First-principles data

r²SCAN+SOC gives the (11-20) surface of TiHf2NbC4 in R3m (8.0 Å film) a density of electronic states g(E) within roughly 0.2 eV on either side of the Fermi level of 0.287 states/eV per atom. GGA-PBEsol gives the (100) surface of Ti2Au3 in P4/nmm (11.8 Å film) a density of electronic states g(E) within roughly 0.2 eV on either side of the Fermi level of 0.808 states/eV per atom, a spin polarization near the Fermi level of 18.99 % and a highest spin moment of any atom of 1.018 μ_B. GGA-PBEsol gives the (001) surface of MgTi4O8 in F-43m (12.6 Å film) a density of electronic states g(E) within roughly 0.2 eV on either side of the Fermi level of 0.394 states/eV per atom. DFT-LDA gives Ca₂Ir₂InSn₃ in Cm, No. 8 a density of electronic states g(E) within roughly 0.2 eV on either side of the Fermi level of 0.408 states/eV per atom. GGA-PBEsol gives a (112̄0) slab of Ti₄N₃ in R3̄m, No. 166 (4.5 Å thick film) a density of electronic states g(E) within roughly 0.2 eV on either side of the Fermi level of 0.665 states/eV per atom. GGA-PBEsol gives the (110) surface of RhCoZnSn in F-43m (8.6 Å film) a density of electronic states g(E) within roughly 0.2 eV on either side of the Fermi level of 0.708 states/eV per atom, a spin polarization near the Fermi level of -29.06 % and a highest spin moment of any atom of 0.605 μ_B. r²SCAN+rVV10 predicts that the (11-20) surface of AgMnSe2 in P-3m1 (7.5 Å film) has a density of electronic states g(E) within roughly 0.2 eV on either side of the Fermi level of 0.522 states/eV per atom, a spin polarization near the Fermi level of 99.91 % and a highest spin moment of any atom of 4.141 μ_B. r²SCAN predicts that the (110) surface of Ta2Nb2Ru in I4/mmm (6.8 Å film) has a density of electronic states g(E) within roughly 0.2 eV on either side of the Fermi level of 0.863 states/eV per atom. optPBE-vdW predicts that CeCuOTe in P4/nmm, No. 129 has a density of electronic states g(E) within roughly 0.2 eV on either side of the Fermi level of 1.492 states/eV per atom, a spin polarization near the Fermi level of 99.48 % and a highest spin moment of any atom of 0.918 μ_B. N12 predicts that the (001) surface of Co5Pt2 in C2/m (11.4 Å film) has a density of electronic states g(E) within roughly 0.2 eV on either side of the Fermi level of 1.195 states/eV per atom, a spin polarization near the Fermi level of -73.56 % and a highest spin moment of any atom of 1.853 μ_B. r²SCAN predicts that a (110) slab of MgZr₂Rh in P4mm, No. 99 (4.6 Å thick film) (remark: doubtful) has a density of electronic states g(E) within roughly 0.2 eV on either side of the Fermi level of 0.843 states/eV per atom. HSEsol predicts that a (101) slab of HfV₂Ga₄ in I4/mmm, No. 139 (12.0 Å thick film) has a density of electronic states g(E) within roughly 0.2 eV on either side of the Fermi level of 0.372 states/eV per atom. LDA (VWN) gives a (110) slab of Ir₂Ni in Immm, No. 71 (13.0 Å thick film) a density of electronic states g(E) within roughly 0.2 eV on either side of the Fermi level of 1.217 states/eV per atom. GGA-PBEsol predicts that a (100) slab of HfZrSn in P4/nmm, No. 129 (10.2 Å thick film) has a density of electronic states g(E) within roughly 0.2 eV on either side of the Fermi level of 1.194 states/eV per atom. GGA-PBEsol gives the (010) surface of Sc2HfPd3Ge3 in Amm2 (5.8 Å film) a density of electronic states g(E) within roughly 0.2 eV on either side of the Fermi level of 0.668 states/eV per atom. r²SCAN+SOC predicts that a (100) slab of Mg₂IrSi₂ in P4/mbm, No. 127 (6.2 Å thick film) has a density of electronic states g(E) within roughly 0.2 eV on either side of the Fermi level of 0.447 states/eV per atom.